compound	symmetry	case	theory	remark	result
reaction WBr5(g) + 2 SiH3N(CH3)2(g) → WSi2(s) + 2 HN(CH3)2(g) + 5/2 Br2(g) + 2 H2(g)	-	-	CCSD(T) with measured sublimation enthalpies and rev-vdW-DF2's formation energy of the solid	-	298 K reaction enthalpy 2.23 eV
dangling bond of Ge3≡Ge• type near the Ge(001)/Al2O3 interface	-	0.7 Å into the Ge from interface 1, the upper (001) face of Ge against Al2O3, total charge 0, reaction: Ge-H + H2O → Ge-OH + H2	DFT (r2SCAN)	one path at one site in one model; an end point may not be fully relaxed; the path dips below its start; not checked against measurements	reactant-state energy measured from the neutral passivated site and a gas-phase H2O molecule at infinite separation 0.25 eV
interstitial O near the interface of SiO2 on the polar faces of 4H-SiC	-	2.2 Å into the 4H-SiC from interface 2, the C face, (000-1), of 4H-SiC against SiO2, bonded to 3 Si at charge +2, bonded to 1 C + 2 Si at charge -2	hybrid DFT (HSE06)	one site in one model; a metastable level; involves a charge that breaks a bond of the interface's own; this method missed its lab check	E_vert(-1 → -2) − EV in 4H-SiC 3.60 eV; E(q = -2, geometry of q = -1) − E(q = -2, relaxed geometry) 0.63 eV; E_vert(-2 → -1) − EV in 4H-SiC 2.31 eV; E(q = -1, geometry of q = -2) − E(q = -1, relaxed geometry) 0.65 eV; configuration coordinate displacement ΔQ for the -1/-2 transition 1.5 amu^½ Å
P21/c HfO2 with 3.12% of the cations replaced by Y and 3.12% by V	-	0 GPa, Hf30YVO64 quasirandom supercell, single configuration	hybrid DFT (HSE06)	not checked against measurements	mean optical dielectric constant 4.32
Ti2AlN	P63/mmc	lithium substituting for aluminum	RPBE on r2SCAN geometries	not checked against measurements	heat of solution of lithium (references: bulk Li and bulk Al) 1.45 eV
α-arsenic triselenide	-	silver substituting for arsenic, 3-fold Se-coordinated 4e site, d_avg = 2.42 Å, growth conditions minimizing the formation energy, μ_Ag = -0.21 eV and μ_As = -0.31 eV with the elemental references set to zero	r2SCAN+rVV10 with HSE06 band edges	not checked against measurements	defect formation energy ΔHD,q (q = +2, EF = EV) 0.14 eV; defect formation energy ΔHD,q (q = +1, EF = EV) 0.67 eV; defect formation energy ΔHD,q (q = 0, EF = EV) 1.17 eV; defect formation energy ΔHD,q (q = -1, EF = EV) 2.19 eV; defect formation energy ΔHD,q (q = -2, EF = EV) 3.40 eV; midgap formation energy 1.17 eV
gallium arsenide (GaAs)	-	gallium vacancy defect complexed with silicon substituting for gallium, charge 0, Cs symmetry, local vibrational mode: the 2nd highest of 3	DFT (r2SCAN)	the ground state's spin is unsure	harmonic vibrational frequency 361 cm-1; harmonic vibrational frequency (64-site supercell, single k-point) 365 cm-1; harmonic frequency with the defect's ²⁸Si replaced by ³⁰Si 351 cm-1
ScAl	Pm-3m	germanium diffusing by the vacancy mechanism, starting pair Ge_Sc–V_Sc, lowest pair with Ge at Al's site, elemental or spontaneous-vacancy rich limits, no competing compounds	PBEsol on r2SCAN geometries	the same calculation in r2SCAN missed its lab check; an upper bound; diffusion in real samples may be far faster	diffusion activation energy at the equilibrium vacancy concentration under Sc-rich conditions 2.02 eV; diffusion activation energy at the equilibrium vacancy concentration under Al-rich conditions 1.09 eV
m-zirconia	-	nitrogen substituting for oxygen complexed with chlorine substituting for oxygen, charge +3, spin 1/2, on the O site with 3 Zr at a mean 2.09 Å and the O site with 3 Zr at a mean 2.09 Å, about C1 symmetry, nucleus: Zr with 6 O at 2.07 to 2.34 Å and 1 N at 2.26 Å, 2.26 Å from the atom with the most spin	hybrid DFT (HSE06)	-	CQ(⁹¹Zr) 30.1 MHz; quadrupolar asymmetry parameter ηQ 0.76; site spin magnetisation (Voronoi-cell integration) -0.004 electrons; s-projected spin magnetization within the atom's PAW sphere -0.002 electrons; integrated d spin density inside the atomic PAW sphere -0.005 electrons
amorphous In-Ga-Zn oxide (In:Ga:Zn = 1:1:2)	-	Zn atom (neighbours O at 1.84, 1.85 and 1.99 Å; nearest metal Ga at 2.96 Å; 2.58 Å from the defect) at an O vacancy (charge +2; the missing O was bonded to 2 Ga and 1 Zn; nearest metals Zn at 2.6 Å, Ga at 2.9 Å, Ga at 3.0 Å, Zn at 3.1 Å and Zn at 3.2 Å)	LAK on r2SCAN geometries	such values missed their lab check; a learned potential made the glass; includes a lasting rearrangement of the glass	⁶⁷Zn NMR quadrupolar coupling parameter C_Q 51.3 MHz; ηQ 0.62
tetragonal germanium dioxide	-	nitrogen substituting for oxygen complexed with aluminum substituting for germanium, charge +1, spin 1/2, about C1 symmetry, nucleus: O with 3 Ge at 1.88 to 1.92 Å, 2.98 Å from the atom with the most spin	r2SCAN on HSE06 geometries	this charge is never the stable one	nuclear quadrupole coupling constant of ¹⁷O 7.83 MHz; site spin magnetisation (Voronoi-cell integration) 0.010 electrons
wurtzite AlN with Si on 6.25% of the cation sites and compensating vacancies on 2.08% of the cation sites	-	(0001) film at 0% biaxial strain, one quasi-random Al44Si3N48 cell, uniform polarization reversal through the layered hexagonal structure	DFT (LDA)	not checked against measurements	energy barrier for polarization reversal 376.9 meV per formula unit; E_reversed − E_initial (dopants fixed in place) -0.2 meV per formula unit; spontaneous polarization Ps (half the switched charge along c) 137.7 μC/cm²